crystal, symmetry, method, CBM effective mass [m₀]
Rb3TlTe2, Ibam, r2SCAN+rVV10, 1.00
K3CeV2O8, P-3m1, r2SCAN+U, 2.00
NaCrP₂S₇, C2, DFT (r2SCAN), 4.40
SrHg₂O₂Cl₂, P2₁/c, DFT (r2SCAN), 0.47
Ca₄BiSbO, I4mm, r2SCAN+rVV10, 0.26
α-La₂W₂O₉, -, DFT (r2SCAN), 5.00
Na₂ZnGe₂Se₆, I4/mcm, r2SCAN+rVV10, 0.46
InSe₃, P1, r2SCAN+rVV10, 0.47